Simulation summary

compound, symmetry, case, theory, remark, energy of formation [eV]
beta-Si3N4, "P63/m, no. 176", "neutral N vacancy defect (site 1 of 2), 28-atom cell, N-rich", PBE, doubtful: it includes the strain energy of another functional's geometry, 5.33
ordered W0.5Mo0.5Al5, "P312, no. 149", "neutral Al vacancy defect (site 5 of 5), 36-atom cell, from the pure elements", LDA, doubtful: it includes the strain energy of another functional's geometry, 2.21
ordered Sn0.2Ge0.8Se0.2Te0.8, "Cm, no. 8", "neutral Te antisite on the Ge site (site 3 of 4), 30-atom cell, from the pure elements", TPSS, doubtful: it includes the strain energy of another functional's geometry, 1.31
Li6SbBi, "R-3m, no. 166", "neutral Bi antisite on the Sb site, under -0.5% of biaxial strain in the (0001) plane ({111} on the underlying cubic axes), 32-atom cell, from the pure elements", PBE, doubtful: it includes the strain energy of another functional's geometry, 0.42
Ga4Al2As5N, "Pm, no. 6", "neutral Al vacancy defect (next to 1 N), 24-atom cell, from the pure elements", PET-OMat-S (machine-learned potential), -, 3.20
BaS2, C2/c, "neutral Ba vacancy, 24-atom cell, Ba-rich", PBE, doubtful, 6.23
TiTaSi4, Amm2, "neutral Si vacancy (site 3 of 4), 30-atom cell, from the pure elements", r2SCAN, -, 0.11
TiSi, "Cmmm, no. 65", "neutral Si vacancy defect, 32-atom cell, Ti-rich", r2SCAN, -, 0.88
Hf2Si3C5, "P3m1, no. 156", "neutral Si antisite on the C site (site 4 of 5), 30-atom cell, from the pure elements", SevenNet-0 (machine-learned potential), -, 1.48
ordered InP0.4As0.2Sb0.4, "Cm, no. 8", "neutral Sb vacancy defect (site 1 of 2), 30-atom cell, from the pure elements", LAK, doubtful: it includes the strain energy of another functional's geometry, 1.39
TaPtS2Se2, "P-3m1, no. 164", "neutral Ta vacancy defect, 24-atom cell, from the pure elements", PBE+D3(BJ), -, 3.37
PdNiSi4, R-3m, "neutral Ni-on-Si antisite (10-fold site), 24-atom cell, from the pure elements", PBEsol, -, -0.57
Hf2Zr2C3N, "R-3m, no. 166", "neutral N interstitial, 32-atom cell, from the pure elements", PBEsol, -, 2.29
wadsleyite (Mg2SiO4), "Imma, no. 74", "neutral Li at an interstitial site, 28-atom cell, from the pure elements", PET-OMat-S (machine-learned potential), -, 1.46
GeSi9C4, Cm, "neutral C-on-Si antisite (site 9 of 9), 42-atom cell, from the pure elements", PBEsol, -, 0.77
MgGeSSe, R3m, "neutral S vacancy, 28-atom cell, from the pure elements", PBE, -, 2.52
ZrSeTe, "P-6m2, no. 187", "neutral Te antisite on the Se site, 24-atom cell, from the pure elements", rSCAN, doubtful: it includes the strain energy of another functional's geometry, 0.83
ordered In0.5Al0.5P0.75As0.25, "R3m, no. 160", "neutral In vacancy defect (next to 4 P), 32-atom cell, from the pure elements", vdW-DF-cx, doubtful: it includes the strain energy of another functional's geometry, 3.75
TiIrSi2, "Pmc21, no. 26", "neutral Ti vacancy defect, 32-atom cell, from the pure elements", PBEsol, -, 1.45
W2MoN3, "P3m1, no. 156", "neutral Mo vacancy defect (site 2 of 2), 48-atom cell, from the pure elements", PET-OMat-S (machine-learned potential), -, 1.74
InBP2, "R3m, no. 160", "neutral In vacancy defect, 28-atom cell, from the pure elements", r2SCAN+D3(BJ), doubtful: it includes the strain energy of another functional's geometry, 0.31
YSc4N5, I4/m, "neutral N vacancy (next to 4 Sc and 2 Y), 40-atom cell, from the pure elements", WC, doubtful: it includes the strain energy of another functional's geometry, 3.79
Zr2CS MAX phase, -, "neutral C antisite on the S site, 32-atom cell, from the pure elements", r2SCAN+rVV10, doubtful: it includes the strain energy of another functional's geometry, 3.67
Ga4PAs3, Amm2, "neutral P-on-Ga antisite (next to 4 As), under -1.5% of biaxial strain in the (001) plane, 48-atom cell, from the pure elements", MS2, doubtful: it includes the strain energy of another functional's geometry, 2.88